Formula  Symmetry  Case  Theory  Result
SrLaRh  R-3m, No. 166  -  r2SCAN+rVV10  layer net moment 0.26 μB per formula unit; layer thickness between outermost nuclei 3.11 Å; layer strain when freed 1.0 %; layer spacing in the crystal 6.87 Å; shortest contact between layers 4.31 Å
(001)-oriented Y₃VO₇ surface  C222₁, No. 20  terminated by Y over 3 O, from the bulk band edges  r2SCAN  electron affinity 2.33 eV
Ba2TiGe2O8  P4bm  (110) surface, ending in Ba over 2 O and, on the other side, ending in GeO over 2 O  r2SCAN  mean surface energy 0.93 J/m²; filled surface states above valence top 0.28 eV; empty surface states below conduction bottom 0.97 eV; mean tensile surface stress averaged over directions 0.3 N/m
Sr2MgN2  Ibam  (010) surface, ending in Sr over N  r2SCAN  outer atoms move out from slab middle (Sr) -0.04 Å